First-principles data

crystal, system, method, remark, "ideal coercive field from the steepest point of the switching energy profile, forward [MV/cm]", "theoretical intrinsic coercivity from the steepest slope of the polarization-reversal path, backward [MV/cm]"
La-substituted wurtzite ZnO (cation-site fraction 4.17%) with compensating cation vacancies (cation-site fraction 2.08%), "0 GPa, one Zn45La2O48 quasirandom supercell, spatially uniform +P to −P switching through P6_3/mmc", LDA, the same calculation in r2SCAN+rVV10 missed its lab check; real films switch at far lower fields, 19.2, 20.7
polar orthorhombic (Pca21) Hf0.5Zr0.5O2 with Sr on 3.12% of the cation sites and compensating vacancies on 1.56% of the O sites, "(111) film at +2% biaxial strain, one quasi-random Zr16Hf15SrO63 cell, uniform polarization reversal with the polar and spacer layers swapping roles", r2SCAN, the same calculation in r2SCAN+rVV10 missed its lab check; another path to the same state is lower; real films switch at far lower fields, 9.7, 9.5
"Pca2₁ Hf0.5Zr0.5O2 with 3.12% Be on cation sites, compensated by vacancies on 1.56% of O sites", "(111) layer under equibiaxial strain of -2%, one Zr16Hf15BeO63 special quasi-random cell, domain-wall-free polarization reversal through the tetragonal phase", r2SCAN+rVV10, this method missed its lab check; the tetragonal structure is distorted; real films switch at far lower fields, 14.5, 7.5
"Pca2₁ Hf0.5Zr0.5O2 with 12.5% Ga on cation sites, compensated by vacancies on 3.12% of O sites", "(001) film with ε_xx = ε_yy = -2% in the film plane, one Hf14Zr14Ga4O62 SQS supercell, homogeneous reversal via space group Pbcm, O atoms traversing the cation planes", PBEsol, the same calculation in r2SCAN+rVV10 missed its lab check; includes an atom's hop to another site; real films switch at far lower fields, 13.4, 11.7
"wurtzite AlN alloyed with Ca and Hf at 8.33% and 8.33% of the cation sites, respectively", "biaxially strained (-2%) (0001) film, single Al40Ca4Hf4N48 SQS, coherent polarization reversal through the layered hexagonal phase", PBEsol, the same calculation in r2SCAN+rVV10 missed its lab check; real films switch at far lower fields, 37.4, 35.7
polar orthorhombic (Pca21) HfO2 with La on 6.25% of the cation sites and compensating vacancies on 1.56% of the O sites, "(111) film at +2% biaxial strain, one quasi-random Hf30La2O63 cell, uniform polarization reversal through the tetragonal structure", r2SCAN, the same calculation in r2SCAN+rVV10 missed its lab check; the tetragonal structure is distorted; real films switch at far lower fields, 25.4, 5.9
polar orthorhombic (Pca21) ZrO2 with Ga on 6.25% of the cation sites and compensating vacancies on 1.56% of the O sites, "(111) film at 0% biaxial strain, one quasi-random Zr30Ga2O63 cell, uniform polarization reversal with the polar and spacer layers swapping roles", PBEsol, the same calculation in r2SCAN+rVV10 missed its lab check; real films switch at far lower fields, 5.7, 3.8
polar Pca2₁ phase of Hf0.5Zr0.5O2 with 12.5 cat.% Ce, "biaxially strained (0%) (001) film, single Hf14Zr14Ce4O64 SQS, coherent polarization reversal by exchange of the polar and nonpolar spacer layers", r2SCAN, the same calculation in r2SCAN+rVV10 missed its lab check; real films switch at far lower fields, 10.2, 8.7
polar orthorhombic (Pca21) ZrO2 with La on 6.25% of the cation sites and W on 3.12% of the cation sites, "stress-free, one quasi-random Zr29La2WO64 cell, uniform polarization reversal with oxygen crossing the cation planes, through Pbcm", PBEsol, the same calculation in r2SCAN+rVV10 missed its lab check; real films switch at far lower fields, 14.5, 14.4
Hf-substituted wurtzite Al0.75Sc0.25N (cation-site fraction 6.25%) with compensating cation vacancies (cation-site fraction 2.08%), "biaxially strained (-1%) (0001) film, single Al32Sc12Hf3N48 SQS, coherent polarization reversal through the layered hexagonal phase", PBEsol, the same calculation in r2SCAN+rVV10 missed its lab check; real films switch at far lower fields, 20.6, 20.2
polar orthorhombic (Pca21) Hf0.5Zr0.5O2 with Se on 1.56% of the anion sites, "σ = 0, Hf16Zr16O63Se SQS (one configuration), homogeneous P reversal through P4_2/nmc", PBEsol, the same calculation in r2SCAN+rVV10 missed its lab check; the tetragonal structure is distorted; real films switch at far lower fields, 14.7, 13.2
Ca-substituted wurtzite ZnO (25% cation-site substitution), "biaxially strained (+1%) (0001) film, single Zn36Ca12O48 SQS, coherent polarization reversal through the layered hexagonal phase", PBEsol, the same calculation in r2SCAN+rVV10 missed its lab check; real films switch at far lower fields, 17.0, 16.5
Al-substituted wurtzite Zn0.67Mg0.33O (cation-site fraction 8.33%) with compensating cation vacancies (cation-site fraction 4.17%), "0 GPa, one Zn26Mg16Al4O48 quasirandom supercell, spatially uniform +P to −P switching through P6_3/mmc", PBEsol, the same calculation in r2SCAN+rVV10 missed its lab check; real films switch at far lower fields, 6.9, 7.4
polar orthorhombic (Pca21) HfO2 with Tm on 6.25% of the cation sites and compensating vacancies on 1.56% of the O sites, "stress-free, one quasi-random Hf30Tm2O63 cell, uniform polarization reversal with the polar and spacer layers swapping roles", r2SCAN+rVV10, this method missed its lab check; another path to the same state is lower; real films switch at far lower fields, 17.5, 15.3
polar Pca2₁ phase of ZrO2 with 12.5 cat.% Ce, "(001) film with ε_xx = ε_yy = -2% in the film plane, one Zr28Ce4O64 SQS supercell, homogeneous reversal via space group Pbcm, O atoms traversing the cation planes", PBEsol, the same calculation in r2SCAN+rVV10 missed its lab check; real films switch at far lower fields, 14.7, 13.9
polar Pca2₁ phase of ZrO2 with 6.25 cat.% Sn, "biaxially strained (-2%) (111) film, single Zr30Sn2O64 SQS, coherent polarization reversal by exchange of the polar and nonpolar spacer layers", r2SCAN, the same calculation in r2SCAN+rVV10 missed its lab check; real films switch at far lower fields, 7.6, 7.6